| Compound | Symmetry | System | Functional | Remark | Result |
|---|---|---|---|---|---|
| MoO₂Cl on Mo(321) | - | - | RPBE//rev-vdW-DF2 | the same calculation in rev-vdW-DF2 missed its lab check | adsorption energy (negative if bound) -4.86 eV; formation energy (against Mo(s), HCl(g), H2O(g) and H2(g)) -3.56 eV |
| unsupported 5-cation-layer HfO₂ (-111) slab cleaved from the monoclinic P21/c phase | - | 1 × 3 O removed and 1 × 2 N added per 44 Å² of each surface | one-shot HSE06 on r2SCAN+rVV10 orbitals and geometries | not checked against measurements | surface energy (mean of both faces, relative to the crystal and free NH3 and H2O at 0 K) 3.01 J/m²; energy relative to the bulk monoclinic (P21/c) phase and free NH3 and H2O at 0 K 819.2 meV per cation; energy change from the bare film (per 3 O replaced by 2 N, taking up NH3 and giving off H2O, negative if favorable) 5.119 eV; change in ionisation energy from the bare film (from the bulk band edge, mean of both faces) -0.36 eV |
| amorphous form of InGaZnO₄ | - | Zn atom (bonded to 4 O at 1.91 to 2.24 Å), melt-quench model no. 2, without defects | LAK on r2SCAN geometries | such values missed their lab check; a learned potential made the glass | quadrupole coupling C_Q of ⁶⁷Zn 31.7 MHz |
| β-Si3N4 | P63/m | C on N's site next to Ge on Si's site, charge 0, spin 1/2, on the N site with 3 Si at a mean 1.73 Å, about Cs symmetry, nucleus: Si with 4 N at 1.72 to 1.75 Å, 3.45 Å from the atom with the most spin, mean of 2 alike | HSE06 hybrid DFT | the isotropic part lacks core polarization | isotropic ²⁹Si hyperfine coupling a 2.48 MHz; axial ²⁹Si hyperfine coupling b (A∥ = a + 2b) -0.47 MHz |